{"compound": "MnP-type NiSi with Zn substituted on Si sites at the (011) twin boundary", "system": "Si substitutional site, 0.9 Å off the boundary plane, 1 solute/0.66 nm²", "method": "r2SCAN", "remark": "not checked against measurements", "segregation energy from a substitutional site in bulk NiSi (negative if bound) [eV]": 0.09}